Simulation summary

Crystal; System; Functional; E_vac − E_VBM [eV]
mercuric chloride; 2D form; DFT-LDA; 7.7